Relaxed structures from a DFT study of Ta on Au's site at the 1/2⟨110⟩ 60° dislocation in Au (Fm-3m)

They can include metastable forms and reference structures, such as a clean host or a free molecule. Learned potentials proposed many of the starting structures, and made any amorphous part.

The defect in the dipole's cell (Au629Ta), relaxed in PBEsol with the first 423 atoms held:
630
Lattice="43.9403 0 -0.7218 1.2405 28.2963 0.7132 0 0 8.6613" pbc="T T T"
Au 20.598 1.246 -0.286
Au 27.482 3.318 -0.309
Au 32.586 3.256 -0.284
Au 22.343 3.484 -0.265
Au 42.462 10.467 -0.264
Au 44.093 12.923 -0.321
Au 37.706 3.279 -0.156
Au 29.203 5.614 -0.243
Au 34.266 5.583 -0.192
Au 24.117 5.735 -0.234
Au 30.933 7.942 -0.177
Au 25.957 8.037 -0.189
Au 40.888 8.031 -0.162
Au 41.219 1.049 -0.068
Au 39.33 5.637 -0.109
Au 35.922 7.942 -0.146
Au 42.842 3.41 -0.025
Au 19.93 20.302 0.224
Au 3.418 10.666 0.269
Au 1.867 8.208 0.388
Au 1.799 15.387 0.369
Au 20.11 27.293 0.397
Au 0.494 5.775 0.713
Au 44.384 24.811 0.692
Au 2.457 1.239 0.805
Au 4.097 3.591 0.917
Au 23.183 1.144 1.118
Au 7.662 1.351 1.085
Au 30.035 3.273 1.136
Au 18.012 1.334 1.193
Au 12.848 1.4 1.218
Au 35.143 3.259 1.212
Au 24.919 3.391 1.15
Au 19.751 3.582 1.217
Au 31.735 5.588 1.218
Au 26.666 5.664 1.198
Au 21.545 5.822 1.233
Au 5.761 5.899 1.224
Au 43.357 8.107 1.224
Au 40.011 10.398 1.245
Au 41.647 12.837 1.196
Au 43.294 15.285 1.17
Au 38.634 0.983 1.28
Au 9.334 3.659 1.262
Au 14.542 3.7 1.284
Au 36.798 5.597 1.295
Au 16.305 5.97 1.303
Au 33.429 7.931 1.283
Au 28.44 7.978 1.257
Au 38.409 7.977 1.301
Au 23.492 8.119 1.263
Au 18.646 8.322 1.307
Au 25.274 10.454 1.323
Au 43.805 1.14 1.448
Au 40.27 3.332 1.357
Au 41.872 5.698 1.374
Au 11.007 5.981 1.366
Au 9.122 8.33 1.445
Au 13.89 8.419 1.369
Au 20.42 10.669 1.357
Au 15.572 10.831 1.417
Au 22.11 13.006 1.426
Au 10.721 10.801 1.496
Au 12.356 13.234 1.533
Au 17.24 13.196 1.471
Au 18.917 15.545 1.533
Au 4.005 22.616 1.545
Au 2.067 27.171 1.468
Au 5.866 10.718 1.619
Au 7.485 13.149 1.627
Au 9.132 15.587 1.625
Au 14.023 15.634 1.564
Au 10.79 18.008 1.618
Au 15.715 18.008 1.606
Au 7.477 20.34 1.625
Au 12.456 20.394 1.639
Au 9.081 22.722 1.625
Au 5.604 24.982 1.56
Au 7.237 27.334 1.633
Au 4.296 8.295 1.67
Au 4.246 15.476 1.737
Au 5.88 17.917 1.686
Au 2.531 20.204 1.712
Au 17.445 20.357 1.665
Au 14.144 22.739 1.703
Au 19.211 22.674 1.725
Au 10.732 25.063 1.705
Au 0.971 10.565 1.813
Au 2.598 13.026 1.765
Au 0.98 17.745 1.847
Au 20.953 24.951 1.775
Au 15.841 25.058 1.786
Au 22.688 27.201 1.808
Au 12.407 27.382 1.825
Au 17.54 27.356 1.858
Au 43.414 27.073 2.108
Au 1.488 3.501 2.22
Au 3.093 5.848 2.314
Au 5.052 1.319 2.366
Au 20.598 1.246 2.601
Au 10.262 1.38 2.627
Au 27.482 3.318 2.578
Au 32.586 3.256 2.603
Au 22.343 3.484 2.622
Au 6.723 3.623 2.591
Au 29.203 5.614 2.644
Au 42.462 10.467 2.623
Au 44.093 12.923 2.566
Au 44.024 20.101 2.555
Au 15.429 1.388 2.66
Au 37.706 3.279 2.731
Au 11.938 3.695 2.737
Au 17.148 3.66 2.698
Au 34.266 5.583 2.695
Au 24.117 5.735 2.653
Au 18.942 5.908 2.709
Au 30.933 7.942 2.711
Au 35.922 7.942 2.741
Au 25.957 8.037 2.698
Au 40.888 8.031 2.725
Au 21.054 8.219 2.725
Au 41.219 1.049 2.819
Au 39.33 5.637 2.779
Au 8.383 5.939 2.796
Au 13.651 5.997 2.784
Au 11.514 8.386 2.846
Au 16.263 8.397 2.781
Au 22.843 10.556 2.78
Au 17.998 10.77 2.828
Au 42.842 3.41 2.863
Au 13.146 10.839 2.897
Au 19.678 13.114 2.891
Au 14.798 13.238 2.943
Au 1.439 22.538 2.922
Au 3.031 24.902 2.941
Au 6.713 8.3 2.967
Au 8.297 10.752 2.992
Au 9.92 13.196 3.019
Au 11.576 15.624 3.033
Au 16.472 15.608 2.99
Au 18.173 17.963 3.049
Au 6.548 22.679 3.028
Au 4.653 27.264 2.984
Au 5.044 13.1 3.134
Au 6.69 15.538 3.118
Au 8.333 17.971 3.086
Au 13.252 18.023 3.052
Au 4.998 20.283 3.091
Au 19.93 20.302 3.111
Au 9.963 20.378 3.069
Au 14.952 20.387 3.098
Au 11.613 22.74 3.112
Au 8.168 25.039 3.072
Au 3.418 10.666 3.156
Au 3.428 17.845 3.199
Au 16.676 22.719 3.165
Au 18.393 25.019 3.232
Au 13.289 25.069 3.204
Au 9.827 27.364 3.191
Au 1.867 8.208 3.275
Au 1.799 15.387 3.256
Au 20.11 27.293 3.284
Au 14.975 27.384 3.3
Au 0.494 5.775 3.6
Au 44.384 24.811 3.579
Au 2.457 1.239 3.692
Au 4.097 3.591 3.804
Au 23.183 1.144 4.005
Au 7.662 1.351 3.972
Au 30.035 3.273 4.023
Au 24.919 3.391 4.037
Au 18.012 1.334 4.08
Au 12.848 1.4 4.105
Au 35.143 3.259 4.099
Au 19.751 3.582 4.104
Au 9.334 3.659 4.149
Au 31.735 5.588 4.105
Au 26.666 5.664 4.085
Au 21.545 5.822 4.12
Au 5.761 5.899 4.111
Au 28.44 7.978 4.144
Au 43.357 8.107 4.111
Au 40.011 10.398 4.132
Au 41.647 12.837 4.083
Au 43.294 15.285 4.057
Au 38.634 0.983 4.167
Au 40.27 3.332 4.244
Au 14.542 3.7 4.171
Au 36.798 5.597 4.182
Au 16.305 5.97 4.191
Au 33.429 7.931 4.17
Au 38.409 7.977 4.188
Au 23.492 8.119 4.15
Au 18.646 8.322 4.194
Au 25.274 10.454 4.21
Au 20.42 10.669 4.245
Au 43.805 1.14 4.335
Au 41.872 5.698 4.261
Au 11.007 5.981 4.253
Au 9.122 8.33 4.332
Au 13.89 8.419 4.257
Au 15.572 10.831 4.304
Au 22.11 13.006 4.313
Au 10.721 10.801 4.383
Au 12.356 13.234 4.42
Au 17.24 13.196 4.358
Au 18.917 15.545 4.42
Au 4.005 22.616 4.433
Au 5.604 24.982 4.447
Au 2.067 27.171 4.355
Au 5.866 10.718 4.506
Au 7.485 13.149 4.514
Au 9.132 15.587 4.512
Au 14.023 15.634 4.451
Au 10.79 18.008 4.505
Au 15.715 18.008 4.493
Au 7.477 20.34 4.512
Au 12.456 20.394 4.526
Au 9.081 22.722 4.512
Au 7.237 27.334 4.52
Au 4.296 8.295 4.557
Au 4.246 15.476 4.624
Au 5.88 17.917 4.573
Au 2.531 20.204 4.599
Au 17.445 20.357 4.552
Au 14.144 22.739 4.59
Au 19.211 22.674 4.612
Au 10.732 25.063 4.592
Au 0.971 10.565 4.7
Au 2.598 13.026 4.652
Au 0.98 17.745 4.734
Au 20.953 24.951 4.662
Au 15.841 25.058 4.673
Au 22.688 27.201 4.695
Au 12.407 27.382 4.712
Au 17.54 27.356 4.746
Au 43.414 27.073 4.996
Au 1.488 3.501 5.107
Au 3.093 5.848 5.201
Au 5.052 1.319 5.253
Au 44.024 20.101 5.442
Au 20.598 1.246 5.488
Au 10.262 1.38 5.514
Au 15.429 1.388 5.547
Au 27.482 3.318 5.465
Au 32.586 3.256 5.49
Au 22.343 3.484 5.51
Au 6.723 3.623 5.478
Au 29.203 5.614 5.531
Au 24.117 5.735 5.54
Au 42.462 10.467 5.51
Au 44.093 12.923 5.453
Au 37.706 3.279 5.618
Au 11.938 3.695 5.624
Au 17.148 3.66 5.586
Au 34.266 5.583 5.582
Au 18.942 5.908 5.596
Au 30.933 7.942 5.598
Au 35.922 7.942 5.628
Au 25.957 8.037 5.586
Au 40.888 8.031 5.612
Au 21.054 8.219 5.612
Au 41.219 1.049 5.706
Au 39.33 5.637 5.666
Au 8.383 5.94 5.683
Au 13.651 5.997 5.671
Au 11.514 8.386 5.733
Au 16.263 8.397 5.668
Au 22.843 10.556 5.667
Au 17.998 10.77 5.715
Au 42.842 3.41 5.75
Au 13.145 10.839 5.784
Au 19.678 13.114 5.778
Au 14.798 13.238 5.83
Au 1.439 22.538 5.809
Au 3.031 24.902 5.828
Au 6.713 8.3 5.855
Au 8.297 10.752 5.879
Au 9.92 13.196 5.906
Au 11.576 15.624 5.92
Au 16.472 15.608 5.877
Au 13.252 18.023 5.939
Au 18.173 17.963 5.936
Au 6.548 22.679 5.916
Au 4.653 27.264 5.871
Au 3.418 10.666 6.043
Au 5.044 13.1 6.021
Au 6.69 15.538 6.005
Au 8.333 17.971 5.973
Au 4.998 20.283 5.978
Au 19.93 20.302 5.998
Au 9.963 20.378 5.956
Au 14.952 20.387 5.985
Au 11.613 22.74 5.999
Au 8.168 25.039 5.959
Au 1.799 15.387 6.143
Au 3.428 17.845 6.086
Au 16.676 22.719 6.052
Au 18.393 25.019 6.119
Au 13.289 25.069 6.091
Au 9.827 27.364 6.078
Au 1.867 8.208 6.162
Au 20.11 27.293 6.171
Au 14.975 27.384 6.187
Au 0.494 5.775 6.487
Au 44.384 24.811 6.466
Au 2.457 1.239 6.579
Au 4.097 3.591 6.692
Au 23.183 1.144 6.893
Au 7.662 1.351 6.859
Au 30.035 3.273 6.91
Au 24.919 3.391 6.925
Au 43.294 15.285 6.944
Au 18.012 1.334 6.968
Au 12.848 1.4 6.992
Au 35.143 3.259 6.987
Au 19.751 3.582 6.991
Au 9.334 3.659 7.037
Au 31.735 5.588 6.992
Au 26.666 5.664 6.973
Au 21.545 5.822 7.007
Au 5.761 5.899 6.998
Au 28.44 7.978 7.031
Au 23.492 8.119 7.038
Au 43.357 8.107 6.999
Au 40.011 10.398 7.019
Au 41.647 12.837 6.971
Au 38.634 0.983 7.053
Au 40.27 3.332 7.131
Au 14.542 3.7 7.058
Au 36.798 5.597 7.069
Au 41.872 5.698 7.149
Au 11.007 5.981 7.14
Au 16.305 5.97 7.078
Au 33.429 7.931 7.057
Au 38.409 7.977 7.075
Au 18.646 8.322 7.081
Au 13.89 8.419 7.144
Au 25.274 10.454 7.098
Au 20.42 10.669 7.131
Au 43.805 1.14 7.223
Au 9.122 8.33 7.219
Au 15.572 10.831 7.191
Au 22.11 13.006 7.2
Au 17.24 13.196 7.245
Au 2.067 27.171 7.242
Au 10.721 10.801 7.27
Au 12.356 13.234 7.307
Au 18.917 15.545 7.307
Au 14.023 15.634 7.338
Au 4.005 22.616 7.32
Au 5.604 24.982 7.334
Au 4.296 8.295 7.444
Au 5.866 10.718 7.393
Au 7.485 13.149 7.402
Au 9.132 15.587 7.399
Au 10.79 18.008 7.392
Au 15.715 18.008 7.38
Au 7.477 20.34 7.399
Au 12.456 20.394 7.413
Au 17.445 20.357 7.439
Au 9.081 22.722 7.399
Au 7.237 27.334 7.407
Au 2.598 13.026 7.539
Au 4.246 15.476 7.511
Au 5.88 17.917 7.461
Au 2.531 20.204 7.486
Au 14.144 22.739 7.477
Au 19.211 22.674 7.499
Au 20.953 24.951 7.549
Au 10.732 25.063 7.479
Au 0.971 10.565 7.586
Au 0.98 17.745 7.621
Au 15.841 25.058 7.56
Au 22.688 27.201 7.582
Au 12.407 27.382 7.599
Au 17.54 27.356 7.633
Au 43.414 27.073 7.883
Au 1.488 3.502 7.994
Au 5.052 1.319 8.14
Au 3.093 5.848 8.088
Au 44.024 20.101 8.33
Au 10.262 1.38 8.401
Au 15.429 1.388 8.434
Au 6.723 3.623 8.365
Au 11.938 3.695 8.511
Au 17.148 3.66 8.472
Au 18.942 5.908 8.483
Au 21.054 8.219 8.499
Au 8.383 5.939 8.569
Au 13.651 5.997 8.558
Au 11.514 8.386 8.62
Au 16.263 8.397 8.555
Au 22.843 10.556 8.554
Au 17.998 10.77 8.602
Au 6.713 8.3 8.741
Au 13.146 10.839 8.671
Au 19.678 13.114 8.665
Au 14.798 13.238 8.717
Au 1.439 22.538 8.695
Au 3.031 24.902 8.715
Au 8.297 10.752 8.766
Au 9.92 13.196 8.793
Au 11.576 15.624 8.807
Au 16.472 15.608 8.764
Au 13.252 18.023 8.826
Au 18.173 17.963 8.823
Au 9.963 20.378 8.843
Au 6.548 22.679 8.802
Au 8.168 25.039 8.846
Au 4.653 27.264 8.757
Au 5.044 13.1 8.908
Au 6.69 15.538 8.892
Au 8.333 17.971 8.86
Au 4.998 20.283 8.865
Au 14.952 20.387 8.872
Au 11.613 22.74 8.886
Au 16.676 22.719 8.939
Au 3.428 17.845 8.973
Au 18.393 25.019 9.006
Au 13.289 25.069 8.977
Au 9.827 27.364 8.965
Au 14.975 27.384 9.074
Au 30.898 0.944 -0.378
Au 25.763 1.048 -0.36
Au 36.045 0.957 -0.276
Au 37.558 10.346 -0.157
Au 39.202 12.779 -0.186
Au 40.847 15.214 -0.2
Au 42.472 17.646 -0.219
Au 32.637 10.306 -0.126
Au 27.72 10.376 -0.126
Au 29.423 12.731 -0.067
Au 34.315 12.702 -0.103
Au 35.973 15.118 -0.085
Au 37.604 17.565 -0.058
Au 24.542 12.894 -0.036
Au 31.097 15.104 -0.018
Au 26.219 15.23 0.033
Au 32.748 17.521 0.02
Au 39.176 20.02 -0.029
Au 21.354 15.451 0.073
Au 27.896 17.57 0.097
Au 23.049 17.79 0.142
Au 29.65 19.941 0.126
Au 34.364 19.943 0.065
Au 32.21 22.276 0.109
Au 37.502 22.38 0.133
Au 24.842 20.128 0.201
Au 26.923 22.433 0.213
Au 33.924 24.619 0.193
Au 28.72 24.678 0.22
Au 21.759 22.607 0.272
Au 39.152 24.699 0.324
Au 23.527 24.862 0.303
Au 30.447 26.936 0.264
Au 35.608 26.94 0.294
Au 25.273 27.099 0.324
Au 40.819 27.001 0.545
Au 42.772 22.47 0.578
Au 33.466 0.939 1.094
Au 28.333 0.981 1.061
Au 30.175 10.325 1.317
Au 35.1 10.312 1.307
Au 36.76 12.73 1.306
Au 38.408 15.166 1.306
Au 40.029 17.598 1.317
Au 41.6 20.022 1.268
Au 31.87 12.698 1.362
Au 26.978 12.795 1.391
Au 33.535 15.094 1.397
Au 35.173 17.522 1.432
Au 28.654 15.138 1.454
Au 23.786 15.34 1.498
Au 30.311 17.487 1.524
Au 32.009 19.893 1.52
Au 36.775 19.988 1.493
Au 25.473 17.677 1.564
Au 20.619 17.887 1.601
Au 27.246 20.021 1.621
Au 34.877 22.343 1.564
Au 29.534 22.366 1.624
Au 31.327 24.617 1.638
Au 22.39 20.223 1.655
Au 40.112 22.42 1.687
Au 24.321 22.523 1.693
Au 36.536 24.661 1.661
Au 26.116 24.764 1.707
Au 33.02 26.922 1.703
Au 27.858 27.008 1.729
Au 38.204 26.968 1.83
Au 41.773 24.729 1.986
Au 30.898 0.94 2.509
Au 25.763 1.051 2.528
Au 36.043 0.956 2.612
Au 37.557 10.346 2.731
Au 39.203 12.776 2.701
Au 40.849 15.213 2.687
Au 42.476 17.647 2.668
Au 32.637 10.304 2.76
Au 27.719 10.374 2.761
Au 29.421 12.725 2.823
Au 34.318 12.691 2.785
Au 35.969 15.125 2.799
Au 37.594 17.568 2.825
Au 24.541 12.893 2.851
Au 31.101 15.086 2.873
Au 26.217 15.228 2.921
Au 32.749 17.491 2.922
Au 39.196 20.019 2.855
Au 21.355 15.451 2.961
Au 27.886 17.572 2.986
Au 23.053 17.789 3.031
Au 29.642 19.935 3.024
Au 34.371 19.94 2.972
Au 32.219 22.318 3.02
Au 37.495 22.378 3.017
Au 24.817 20.126 3.085
Au 26.91 22.434 3.101
Au 33.924 24.623 3.075
Au 28.72 24.684 3.108
Au 30.437 26.952 3.149
Au 21.753 22.606 3.159
Au 39.148 24.697 3.21
Au 23.526 24.862 3.191
Au 35.604 26.938 3.182
Au 25.273 27.1 3.212
Au 40.817 26.999 3.431
Au 42.776 22.469 3.465
Au 33.464 0.94 3.982
Au 28.333 0.979 3.956
Au 30.175 10.324 4.205
Au 35.1 10.309 4.198
Au 36.759 12.733 4.191
Au 38.408 15.167 4.19
Au 40.028 17.6 4.199
Au 41.602 20.023 4.164
Au 31.87 12.693 4.251
Au 26.978 12.795 4.279
Au 28.654 15.14 4.341
Au 33.535 15.099 4.287
Au 35.172 17.523 4.324
Au 23.787 15.34 4.386
Au 30.315 17.488 4.386
Au 36.772 19.986 4.367
Au 34.881 22.344 4.447
Au 25.473 17.678 4.457
Au 20.619 17.887 4.486
Au 32.001 19.905 4.471
Au 27.242 20.021 4.494
Au 29.528 22.372 4.493
Au 31.328 24.619 4.519
Au 36.538 24.661 4.549
Au 22.391 20.224 4.553
Au 40.114 22.419 4.571
Au 24.323 22.523 4.578
Au 26.118 24.763 4.596
Au 33.02 26.92 4.593
Au 27.859 27.007 4.616
Au 38.205 26.968 4.717
Au 41.773 24.727 4.873
Au 30.898 0.943 5.396
Au 25.764 1.048 5.414
Au 36.045 0.956 5.499
Au 32.638 10.304 5.648
Au 37.558 10.348 5.617
Au 27.72 10.375 5.649
Au 39.202 12.779 5.588
Au 40.847 15.214 5.574
Au 42.472 17.646 5.555
Au 29.421 12.73 5.711
Au 34.315 12.703 5.669
Au 24.542 12.894 5.738
Au 35.973 15.12 5.683
Au 37.604 17.566 5.707
Au 39.175 20.019 5.741
Au 31.097 15.098 5.762
Au 26.22 15.231 5.809
Au 21.355 15.451 5.848
Au 32.746 17.525 5.827
Au 27.899 17.575 5.873
Au 23.049 17.789 5.919
Au 29.645 19.956 5.92
Au 34.36 19.952 5.88
Au 32.202 22.284 5.929
Au 37.501 22.38 5.901
Au 24.842 20.128 5.971
Au 26.925 22.433 5.991
Au 21.759 22.608 6.046
Au 33.926 24.619 5.956
Au 28.72 24.678 6.001
Au 30.446 26.936 6.035
Au 39.151 24.697 6.097
Au 23.529 24.861 6.077
Au 35.608 26.94 6.069
Au 25.274 27.098 6.098
Au 40.818 27 6.318
Au 42.775 22.468 6.352
Au 28.337 0.974 6.839
Au 33.465 0.941 6.87
Au 41.592 20.022 7.047
Au 30.176 10.326 7.091
Au 35.099 10.316 7.082
Au 31.87 12.697 7.137
Au 36.76 12.73 7.079
Au 38.407 15.168 7.078
Au 40.028 17.599 7.089
Au 26.977 12.796 7.166
Au 33.535 15.098 7.171
Au 28.66 15.153 7.229
Au 35.199 17.503 7.203
Au 23.787 15.34 7.273
Au 30.339 17.55 7.286
Au 25.473 17.677 7.341
Ta 32.002 19.894 7.323
Au 36.77 19.988 7.261
Au 34.897 22.359 7.339
Au 20.616 17.889 7.374
Au 27.248 20.02 7.39
Au 22.402 20.225 7.434
Au 29.586 22.372 7.394
Au 31.347 24.626 7.411
Au 36.54 24.664 7.437
Au 40.114 22.419 7.46
Au 24.327 22.522 7.466
Au 26.119 24.762 7.482
Au 33.029 26.925 7.48
Au 27.862 27.008 7.503
Au 38.208 26.968 7.604
Au 41.773 24.728 7.759
